DFT (PBEsol) predicts that a neutral vacant sulfur site (site 3 of 8) in ordered Cd₀.₃₇₅Hg₀.₂₅Zn₀.₃₇₅S [P3m1] (supercell size: 48 atoms) has a mean radial displacement of the defect's first coordination shell (positive outward) of -0.583 Å and a maximum change in position of a host atom of 0.612 Å.

DFT (r2SCAN) predicts that a neutral In vacancy (next to 1 P and 3 Sb) in In2PSb [Ima2] (32-atom cell) has a mean radial displacement of the defect's first coordination shell (positive outward) of -0.412 Å and a maximum change in position of a host atom of 0.724 Å.

DFT (r2SCAN) gives a neutral vacant fluorine site in CsClF₂ [R3̄m] (supercell size: 32 atoms) a mean radial displacement of the defect's first coordination shell (positive outward) of -0.474 Å and a maximum change in position of a host atom of 0.474 Å.

DFT (r2SCAN) predicts that a neutral Hf vacancy in HfZr3Co4 [Pmmm] (32-atom cell) has a mean radial displacement of the defect's first coordination shell (positive outward) of 0.397 Å and a maximum change in position of a host atom of 0.562 Å.

DFT (r2SCAN) predicts that a neutral vacant zinc site (next to 4 Zn and 4 Zr) in ZrAuZn₂ intermetallic [F4̄3m] (supercell size: 32 atoms) has a mean radial displacement of the defect's first coordination shell (positive outward) of -0.076 Å and a maximum change in position of a host atom of 0.154 Å.

DFT (r2SCAN) gives a neutral vacant phosphorus site (site 5 of 5) in Ba₂P₇I [P2₁/m] (supercell size: 40 atoms) a mean radial displacement of the defect's first coordination shell (positive outward) of 0.314 Å and a maximum change in position of a host atom of 0.490 Å.

DFT (r2SCAN) gives a neutral vacant lead site (site 3 of 5) in ordered PbSe₀.₃₇₅Te₀.₆₂₅ [P2/m] (supercell size: 32 atoms) a mean radial displacement of the defect's first coordination shell (positive outward) of 0.042 Å and a maximum change in position of a host atom of 0.160 Å.

DFT (r2SCAN) predicts that a neutral Pt-on-Ni antisite (site 3 of 3) in CoPt3Ni2 [C2/m] (36-atom cell) has a mean radial displacement of the defect's first coordination shell (positive outward) of 0.039 Å and a maximum change in position of a host atom of 0.066 Å.

hybrid DFT (HSE06) predicts that neutral antisite vanadium on the silver sublattice in potassium silver vanadium sulfide (K₂AgVS₄) [C2/c] (supercell size: 32 atoms) has a mean radial displacement of the defect's first coordination shell (positive outward) of -0.310 Å and a maximum change in position of a host atom of 0.389 Å.

DFT (r2SCAN) gives a neutral vacant niobium site (site 1 of 3) in ordered Ta₀.₅Nb₁.₅C [Pmn2₁] (supercell size: 24 atoms) a mean radial displacement of the defect's first coordination shell (positive outward) of 0.021 Å and a maximum change in position of a host atom of 0.092 Å.

DFT (r2SCAN) predicts that a neutral vacant iridium site in IrCuIn₄ intermetallic [Fmmm] (supercell size: 24 atoms) has a mean radial displacement of the defect's first coordination shell (positive outward) of -0.039 Å and a maximum change in position of a host atom of 0.049 Å.

DFT (r2SCAN) predicts that a neutral vacant silver site in silver iridium fluoride (Ag₂IrF₆) [P3̄1m] (supercell size: 27 atoms) has a mean radial displacement of the defect's first coordination shell (positive outward) of 0.025 Å and a maximum change in position of a host atom of 0.122 Å.

DFT (PBEsol) gives neutral antisite gallium on the lanthanum sublattice in lanthanum gallium selenide (LaGaSe₂) [Pm] (supercell size: 24 atoms) a mean radial displacement of the defect's first coordination shell (positive outward) of -0.042 Å and a maximum change in position of a host atom of 0.222 Å.

DFT (r2SCAN) predicts that neutral antisite germanium on the gallium sublattice in Sc₂Ga₂GeO₈ [C2/m] (supercell size: 26 atoms) has a mean radial displacement of the defect's first coordination shell (positive outward) of 0.053 Å and a maximum change in position of a host atom of 0.115 Å.

r2SCAN+D3(BJ) predicts that a neutral Se vacancy (site 1 of 4) in Sb6S2Se4Te3 [P1] (30-atom cell) has a mean radial displacement of the defect's first coordination shell (positive outward) of -0.201 Å and a maximum change in position of a host atom of 0.647 Å.

DFT (r2SCAN) gives a neutral Ge vacancy (site 2 of 2) in YGe2TaO8 [I-4m2] (36-atom cell) a mean radial displacement of the defect's first coordination shell (positive outward) of 0.070 Å and a maximum change in position of a host atom of 0.322 Å.